Calculated properties

| formula | case | functional | remark | result |
|---|---|---|---|---|
| surface reaction Si2Cl6* → SiCl2SiCl3* + Cl* over IrSi(011), Si-terminated, axes b < a < c, with a preadsorbed Si density of 7.6 per nm² | lateral cell area: 1.57 nm² | harmonic transition-state theory on r²SCAN+rVV10//rev-vdW-DF2 | the same calculation in rev-vdW-DF2 missed its lab check on clean surfaces' barriers; may be too fast, as any rise to the separated fragments isn't counted | log10 of the forward rate constant in s⁻¹ (200 °C) 9.8; log10 of the forward rate constant in s⁻¹ (300 °C) 10.2; log10 of the forward rate constant in s⁻¹ (400 °C) 10.5; log10 of the reaction probability per collision from the gas (300 °C) -1.9 |
| fcc Co | substitutional Re impurity (Re_Co) | RPBE | this method missed its lab check | isotropic principal value of the elastic dipole (positive if it expands the crystal) 4.7 eV |
| reactant complex of the gas-phase ligand exchange Ti(N(CH3)2)2Cl2 + BH3 → TiH(N(CH3)2)Cl2 + BH2N(CH3)2 | singlet state | ωB97X-D3(BJ) | - | Ti-N distance (bond that the reaction breaks) 1.84 Å; Ti-N Mayer bond order (bond that the reaction breaks) 1.17; B-H distance (bond that the reaction breaks) 1.25 Å; B-H Mayer bond order (bond that the reaction breaks) 0.66; Ti-H distance (bond that the reaction forms) 1.93 Å; Ti-H Mayer bond order (bond that the reaction forms) 0.26 |
| the product complex of the gas-phase ligand exchange TiHCl3 + AlH3 → TiH2Cl2 + AlH2Cl | singlet | ωB97X-D3(BJ) | - | entropy at 298 K and 1 bar relative to the separated reactants -137.5 J/(mol K); Ti-Al distance (additional bond between the two reactants) 2.71 Å; Ti-Al Mayer bond order (additional bond between the two reactants) 0.46; Ti-H distance (additional bond between the two reactants) 1.81 Å; Ti-H Mayer bond order (additional bond between the two reactants) 0.49; total Hirshfeld charge on the first reactant's atoms -0.13 e |